Calculated properties

F-43m InP containing 6.1×10²⁰ cm⁻³ of Sn_P defects (3.12% of P sites), ordered neutral dopants, r2SCAN+rVV10 lattice parameters of the pristine host, spin-orbit coupling neglected
functional: TASK on r2SCAN geometries
remark: not checked against measurements; its carriers are neither clearly free nor bound; the valence band edge is ill-defined
theoretical first moment of the minority-spin Sn p-derived in-gap band, measured from the VBM: 0.040 eV
theoretical lower edge of the minority-spin Sn p in-gap level relative to the valence band maximum: -0.15 eV
theoretical upper band edge of the in-gap Sn p level (minority spin) above the VB edge: 0.25 eV
electron filling of the spin-minority Sn p-derived gap level: 92 %
localisation on Sn of the minority-spin Sn p defect level in the gap: 27 %